Relaxed structures from a DFT study of these cases:
- P on Si's site with added H near the interface of HfSiO4 on Si(001)
- P on Si's site near the interface of HfSiO4 on Si(001)

They can include metastable forms and reference structures, such as a clean host or a free molecule. Learned potentials proposed many of the starting structures, and made any amorphous part.

A periodic cell (H5Hf19O88PSi122), relaxed in HSE06:
235
Lattice="10.8885 0 0 0 10.8885 0 -1.2979 0.0441 32.6726" pbc="T T T"
O 1.193 3.931 0.101
O 3.598 6.811 0.104
O 9.255 1.419 0.165
Si 4.83 5.767 0.441
Si 0.251 5.227 0.467
Si 5.625 10.24 0.456
Si 8.115 2.494 0.636
Si 7.427 8.649 0.647
Si 10.357 0.337 0.704
Si 2.553 7.923 0.731
Si 2.273 2.881 0.766
Si 9.329 4.179 1.741
Si 6.484 1.234 1.767
Si 6.449 6.867 1.806
Si 3.845 4.147 1.91
Si 3.845 9.522 1.867
Si 9.187 9.567 1.897
Si 1.04 1.407 2.063
Si 1.103 6.728 2.068
Si 7.886 5.482 3.095
Si 5.19 2.678 3.151
Si 10.553 8.168 3.23
Si 2.467 10.877 3.239
Si 7.851 0.023 3.285
Si 10.575 2.842 3.3
Si 5.123 8.142 3.292
Si 2.504 5.424 3.388
Si 6.558 4.079 4.499
Si 3.805 1.379 4.579
Si 9.218 1.42 4.607
Si 9.186 6.811 4.569
Si 1.076 9.519 4.574
Si 6.498 9.528 4.626
Si 1.078 4.098 4.689
Si 3.816 6.818 4.705
Si 10.606 0.025 5.918
Si 5.21 5.415 5.945
Si 5.14 0.018 5.96
Si 2.439 2.701 5.982
Si 7.869 2.763 5.955
Si 10.569 5.483 5.96
Si 2.414 8.188 5.987
Si 7.861 8.162 5.968
Si 1.066 1.349 7.333
Si 6.508 1.388 7.301
Si 3.815 4.079 7.304
Si 9.232 4.108 7.329
Si 1.042 6.83 7.32
Si 6.522 6.79 7.341
Si 9.249 9.545 7.285
Si 3.78 9.552 7.337
Si 7.873 0.011 8.632
Si 2.428 5.454 8.629
Si -0.297 2.731 8.676
Si 5.16 2.73 8.678
Si 7.881 5.449 8.711
Si -0.297 8.196 8.675
Si 5.14 8.167 8.678
Si 2.421 10.893 8.709
Si 3.807 1.374 10.037
Si 9.202 1.364 10.015
Si 1.092 4.102 10.009
Si 3.755 6.807 10.025
Si 9.238 6.838 10.04
Si 6.527 9.54 10.014
Si 6.503 4.087 10.06
Si 1.063 9.523 10.064
Si 7.834 2.69 11.408
Si 2.475 2.766 11.368
Si -0.266 5.477 11.355
Si 5.109 5.456 11.388
Si 2.416 8.142 11.433
Si 7.874 8.196 11.402
Si -0.331 10.891 11.363
Si 5.178 10.897 11.387
Si 1.097 1.361 12.615
Si 9.229 4.11 12.642
Si 6.48 6.819 12.728
Si 3.821 9.533 12.741
Si 6.465 1.35 12.832
Si 3.816 4.098 12.807
Si 1.046 6.793 12.812
Si 9.22 9.551 12.779
Si -0.246 2.747 13.904
Si 2.41 0.024 14.028
Si 7.827 5.394 14.031
Si -0.339 8.175 14.145
P 5.174 8.201 14.1
Si 5.127 2.728 14.234
Si 2.472 5.472 14.164
Si 7.815 10.841 14.173
Si 9.275 1.44 15.261
Si 1.042 4.048 15.387
Si 9.069 6.822 15.397
Si 1.115 9.539 15.405
Si 3.636 1.382 15.507
Si 3.864 6.891 15.505
Si 6.593 4.051 15.557
H 3.779 9.526 15.633
Si 6.459 9.469 15.648
Si -0.507 5.315 16.545
Si -0.172 0.186 16.554
Si 5.619 5.864 16.656
Si 2.885 8.688 16.741
Si 8.355 2.965 16.775
Si 4.828 10.772 16.837
Si 1.976 2.449 16.854
Si 7.317 7.524 16.86
O 9.357 4.206 17.188
O 0.869 1.27 17.263
O 0.302 6.2 17.623
H 9.94 10.364 17.599
O 3.922 9.685 17.786
H 5.159 5.547 18.029
O 5.361 0.876 18.067
O 8.226 2.064 18.09
O 2.151 8.214 18.185
O 2.324 2.972 18.337
O 7.638 7.563 18.46
Hf 0.661 7.234 19.218
O 3.178 0.706 19.65
Si 4.809 1.042 19.578
O 9.954 8.591 19.729
O -0.284 0.488 19.815
Hf 3.252 9.441 19.848
Hf 8.871 1.761 19.951
Hf 1.555 2.134 20.011
O 9.844 5.922 19.976
O -0.091 3.289 20.145
O 4.185 7.758 20.123
O 5.122 2.491 20.204
O 7.546 0.424 20.295
O 4.365 5.088 20.25
O 1.97 6.288 20.272
Hf 8.29 7.321 20.334
O 1.308 9.257 20.258
O 8.36 3.676 20.43
O 5.237 10.582 20.446
Si -0.188 9.872 20.465
Si 9.748 4.434 20.696
Si 3.524 6.399 20.735
Si 4.284 3.657 20.996
O 2.742 3.223 21.089
O 7.621 9.015 21.24
Si 6.649 10.393 21.416
O 7.098 6.256 21.636
O 1.408 0.987 21.895
O -0.568 9.924 22.028
O 9.357 1.676 22.101
O 3.191 9.795 22.057
O 9.988 4.774 22.271
O 3.596 6.594 22.318
O 9.319 7.397 22.324
O 4.946 3.906 22.487
O 6.942 0.587 22.641
O 5.762 9.269 22.58
Si 2.687 0.322 22.714
O 3.841 1.389 22.932
Si 8.044 1.685 23.114
Si 9.688 6.073 23.195
Hf 7.365 8.031 23.159
Hf -0.164 0.405 23.296
Hf 6.596 5.067 23.304
Hf 4.142 8.222 23.299
O 7.369 3.127 23.36
O 5.759 6.981 23.85
O 8.282 5.931 24.032
O 2.101 8.015 24.028
O 1.861 0.033 24.095
Hf 4.598 2.716 24.188
O 0.066 6.214 24.161
O 8.928 1.004 24.34
O 7.872 9.141 24.648
Si 1.357 6.84 24.877
O -0.22 10.039 24.941
O 5.697 1.341 25.01
O 5.658 4.411 25.158
O 2.446 5.686 25.226
O 3.987 9.216 25.164
O 3.041 3.147 25.325
Hf 1.751 9.452 25.71
Hf 8.875 10.327 25.783
Si 2.546 4.407 26.209
O 0.969 7.701 26.19
Si 5.926 1.118 26.567
Si 4.536 9.29 26.688
O 7.454 0.681 26.911
O 1.095 4.274 26.94
O -1.051 1.182 26.961
O 5.655 8.187 27.075
O 5.064 10.758 27.062
Hf 5.732 4.441 27.196
O 1.207 10.64 27.211
O 5.656 2.514 27.298
O 3.61 4.625 27.447
O 8.99 9.191 27.407
O 3.174 9.128 27.528
O 7.643 4.73 27.739
Si 0.215 0.778 27.824
O 1.135 2.015 28.406
O 5.199 6.153 28.644
Si 5.803 7.663 28.625
Hf 8.415 1.1 28.67
Hf 0.61 4.096 28.778
O 9.579 3.214 28.882
Si 8.482 8.902 28.901
Si 8.657 4.6 28.987
O 7.386 7.698 28.997
O 3.539 0.844 29.083
O -0.911 5.608 29.07
O -0.582 0.305 29.189
O 7.856 10.275 29.471
Si 2.311 1.696 29.586
O 5.266 3.818 29.562
O 1.625 5.715 29.648
O 4.906 8.566 29.597
Hf 3.695 5.043 29.7
Hf 3.352 9.778 29.671
O 7.19 2.081 29.783
O -1.081 8.508 29.824
O 2.414 3.309 29.89
O 1.614 8.785 29.931
O 7.739 4.551 30.331
Si 6.567 3.401 30.432
Hf 0.178 7.012 30.4
O 1.575 0.675 30.617
Hf 0.194 10.101 30.744
O 3.972 5.387 31.598
O 3.847 10.254 31.582
O -0.934 6.094 31.738
O 6.14 3.186 31.968
H 6.558 8.286 31.955
O 0.419 8.419 32.062
O -1.029 10.775 32.074
H 1.666 2.222 32.341

A periodic cell (H5Hf19O88PSi122, charge +1, net moment 1 μB), relaxed in HSE06:
235
Lattice="10.8885 0 0 0 10.8885 0 -1.2979 0.0441 32.6726" pbc="T T T"
O 1.166 3.942 0.102
O 3.562 6.814 0.094
O 9.221 1.426 0.162
Si 0.225 5.233 0.493
Si 4.798 5.779 0.476
Si 5.614 10.255 0.516
Si 8.083 2.5 0.645
Si 10.325 0.351 0.716
Si 7.401 8.653 0.675
Si 2.242 2.89 0.778
Si 2.536 7.928 0.765
Si 6.463 1.25 1.798
Si 9.296 4.185 1.752
Si 6.418 6.876 1.835
Si 3.813 4.151 1.928
Si 3.822 9.528 1.898
Si 9.166 9.574 1.911
Si 1.01 1.415 2.075
Si 1.078 6.732 2.091
Si 7.856 5.485 3.112
Si 5.159 2.687 3.172
Si 10.526 8.173 3.247
Si 7.831 0.028 3.304
Si 10.543 2.847 3.312
Si 5.095 8.147 3.322
Si 2.434 10.884 3.256
Si 2.476 5.426 3.409
Si 6.529 4.083 4.517
Si 3.775 1.384 4.595
Si 9.192 1.424 4.625
Si 9.158 6.814 4.583
Si 1.046 9.523 4.589
Si 6.474 9.535 4.645
Si 1.047 4.1 4.703
Si 3.786 6.821 4.726
Si 10.577 0.026 5.932
Si 5.111 0.024 5.975
Si 2.409 2.704 5.996
Si 7.838 2.763 5.969
Si 5.181 5.417 5.96
Si 10.54 5.485 5.973
Si 2.382 8.192 6.001
Si 7.832 8.163 5.982
Si 1.037 1.348 7.343
Si 6.479 1.391 7.318
Si 3.786 4.082 7.316
Si 9.2 4.107 7.339
Si 1.012 6.833 7.333
Si 9.219 9.545 7.297
Si 3.75 9.554 7.345
Si 6.493 6.791 7.353
Si 2.402 5.459 8.639
Si 7.844 10.896 8.644
Si -0.329 2.728 8.679
Si 5.132 2.737 8.691
Si 7.849 5.446 8.719
Si -0.333 8.191 8.686
Si 5.109 8.167 8.684
Si 2.391 10.892 8.715
Si 3.775 1.375 10.036
Si 9.174 1.362 10.022
Si 1.057 4.105 10.001
Si 3.732 6.807 10.037
Si 9.2 6.831 10.049
Si 6.496 9.532 10.02
Si 6.476 4.091 10.078
Si 1.035 9.515 10.063
Si 7.813 2.689 11.415
Si 2.438 2.773 11.351
Si -0.305 5.462 11.352
Si 5.094 5.47 11.406
Si 2.384 8.141 11.43
Si 7.827 8.175 11.407
Si -0.362 10.878 11.358
Si 5.145 10.897 11.373
Si 1.052 1.378 12.587
Si 9.211 4.096 12.66
Si 3.776 9.553 12.719
Si 6.437 1.338 12.817
Si 3.777 4.101 12.787
Si 1.013 6.778 12.792
Si 6.474 6.8 12.777
Si 9.175 9.533 12.761
Si 2.395 0.064 13.941
Si -0.277 2.721 13.893
Si 7.821 5.374 14.037
Si 2.428 5.461 14.143
Si -0.386 8.145 14.106
P 5.142 8.242 14.075
Si 5.096 2.73 14.187
Si 7.78 10.821 14.151
Si 9.234 1.405 15.24
Si 1.059 9.6 15.261
Si 1.033 3.998 15.369
Si 9.063 6.793 15.418
Si 3.829 6.922 15.431
Si 3.62 1.378 15.454
Si 6.556 4.022 15.525
Si 6.454 9.447 15.641
Si -0.192 0.178 16.523
Si -0.572 5.188 16.507
Si 5.603 5.878 16.572
Si 2.616 8.586 16.637
Si 8.268 2.881 16.745
Si 1.971 2.4 16.83
Si 4.785 10.755 16.77
Si 7.312 7.51 16.858
O 9.269 4.114 17.152
O 0.835 1.259 17.262
O 3.715 9.626 17.401
H 9.966 10.315 17.577
O 0.218 5.895 17.721
H 5.095 5.508 17.926
O 1.827 8.022 17.926
O 5.274 0.738 18.101
O 8.165 2.01 18.102
O 2.372 2.859 18.342
H 4.337 7.46 18.36
O 7.634 7.565 18.485
Hf 0.61 7.087 19.137
O 4.23 7.622 19.306
Si 4.79 1.001 19.608
O 10.058 8.558 19.747
O -0.197 0.472 19.829
O 3.188 0.583 19.783
Hf 8.903 1.729 19.913
Hf 1.551 2.115 20.006
O 9.807 5.882 20.033
O 2.058 6.208 20.141
O 5.105 2.458 20.229
O -0.09 3.273 20.168
O 1.466 9.283 20.245
O 7.59 0.391 20.309
Hf 8.322 7.326 20.333
Hf 3.398 9.432 20.346
O 4.48 5.123 20.365
Si 3.61 6.46 20.371
O 8.353 3.608 20.466
Si -0.067 9.846 20.454
O 5.285 10.559 20.515
Si 9.724 4.39 20.739
O 2.751 3.262 21.054
Si 4.3 3.64 21.053
O 7.661 9.012 21.297
Si 6.73 10.413 21.466
O 7.135 6.255 21.644
O 3.745 7.578 21.552
O 1.412 1.083 21.987
O -0.428 9.895 22.022
O 9.393 1.644 22.104
O 9.951 4.752 22.315
O 9.35 7.408 22.343
O 3.238 9.979 22.279
O 4.955 3.937 22.539
O 6.966 0.636 22.656
O 5.82 9.328 22.652
Si 2.677 0.522 22.87
O 3.847 1.563 22.987
Si 8.098 1.696 23.126
Si 9.71 6.084 23.214
Hf 7.411 8.006 23.177
Hf -0.156 0.394 23.319
Hf 6.657 5.029 23.315
O 7.438 3.146 23.384
Hf 4.239 8.328 23.428
O 5.678 6.952 23.765
O 2.243 7.921 23.985
O 8.292 5.992 24.06
O 0.117 6.223 24.137
O 1.855 0.16 24.221
Hf 4.65 2.783 24.328
O 8.953 1.003 24.357
O 7.892 9.13 24.655
Si 1.418 6.824 24.865
O -0.209 10.01 24.949
O 5.692 1.301 25.03
O 5.71 4.462 25.173
O 2.47 5.64 25.213
O 4.006 9.337 25.21
O 3.06 3.133 25.422
Hf 1.767 9.486 25.773
Hf 8.894 10.324 25.817
O 1.023 7.705 26.152
Si 2.547 4.412 26.269
Si 5.941 1.127 26.598
Si 4.537 9.342 26.756
O 7.471 0.699 26.922
O -1.042 1.179 26.973
O 1.092 4.309 26.98
O 5.641 8.207 27.086
O 1.185 10.636 27.245
O 5.086 10.789 27.153
O 5.644 2.554 27.254
Hf 5.742 4.485 27.277
O 9.002 9.183 27.421
O 3.614 4.673 27.482
O 3.148 9.155 27.532
O 7.652 4.75 27.78
Si 0.215 0.797 27.86
O 1.147 2.031 28.421
Si 5.804 7.697 28.649
Hf 8.422 1.116 28.699
O 5.197 6.191 28.68
Hf 0.609 4.114 28.825
O 9.581 3.216 28.912
Si 8.495 8.909 28.924
Si 8.666 4.607 29.033
O 7.388 7.715 29.005
O 3.55 0.873 29.109
O -0.906 5.612 29.106
O -0.58 0.328 29.218
O 5.28 3.856 29.535
O 7.862 10.285 29.472
Si 2.317 1.716 29.612
O 4.91 8.623 29.596
Hf 3.682 5.073 29.749
O 1.627 5.732 29.68
O 7.161 2.096 29.762
O -1.072 8.52 29.843
Hf 3.351 9.823 29.756
O 2.416 3.329 29.915
O 1.625 8.805 29.975
Si 6.553 3.408 30.444
O 7.739 4.547 30.366
Hf 0.184 7.031 30.463
O 1.586 0.679 30.628
Hf 0.189 10.116 30.786
O 3.967 5.396 31.63
O 3.844 10.279 31.63
O -0.952 6.111 31.762
O 6.1 3.176 31.962
H 6.511 8.299 31.973
O 0.396 8.442 32.095
O -1.057 10.803 32.075
H 1.636 2.236 32.349
